Simulation summary

* TiMo2ReS8 (space group #25): GFN1-xTB (tight binding) (remark: doubtful: it relaxed to a cell whose proportions differ from the given one's by over 8%) average DOS within approximately ±0.4 eV of the Fermi level 0.526 states/eV per atom
* AgAlTe2 (space group #166), neutral Te-site vacancy, supercell size: 28 atoms: RPBE average DOS within approximately ±0.4 eV of the Fermi level 0.203 states/eV per atom
* Sn3S4TeSe (space group #156): PBE+D3(BJ) average DOS within approximately ±0.4 eV of the Fermi level 0.196 states/eV per atom, Sn3S4Se2–Sn3S4Te2 mixing energy (P3m1 endmembers as reference) 1.055 meV atom⁻¹
* SnSi2Ge3 (space group #156): LDA average DOS within approximately ±0.4 eV of the Fermi level 0.065 states/eV per atom, Hill-averaged shear modulus G_H 49.59 GPa, Young's modulus E in the Hill approximation 121.2 GPa, elastic tensor component C11 142.9 GPa, elastic tensor component C12 40.04 GPa, elastic tensor component C13 32.51 GPa
* VTaO4 (space group #65): PBEsol average DOS within approximately ±0.4 eV of the Fermi level 0.499 states/eV per atom, spin polarization near the Fermi level 91.29 %, maximum local spin moment 1.735 μB
* CaCdSn (space group #157), neutral Cd-site vacancy, supercell size: 27 atoms: PBE (remark: doubtful) average DOS within approximately ±0.4 eV of the Fermi level 0.249 states/eV per atom
* NbWSSe3 (space group #156): PBE average DOS within approximately ±0.4 eV of the Fermi level 0.383 states/eV per atom
* Ta2TiC3 (space group #164), substitutional B impurity at the C site (next to 6 Ta), sublattice concentration 1/12: PBEsol average DOS within approximately ±0.4 eV of the Fermi level 0.305 states/eV per atom
* fcc Ag, Pd substitutional, sublattice concentration 1/27: PBE+rVV10L average DOS within approximately ±0.4 eV of the Fermi level 0.340 states/eV per atom
* HfW2TiO8 (space group #65), substitutional F impurity at the O site (next to 1 Hf and 2 W), sublattice concentration 1/16: r2SCAN average DOS within approximately ±0.4 eV of the Fermi level 0.310 states/eV per atom
* Zr4Al2CN (space group #164), neutral N-site vacancy, supercell size: 32 atoms: PBEsol average DOS within approximately ±0.4 eV of the Fermi level 0.504 states/eV per atom
* Co2PdNiGe4 (space group #6): r2SCAN average DOS within approximately ±0.4 eV of the Fermi level 0.360 states/eV per atom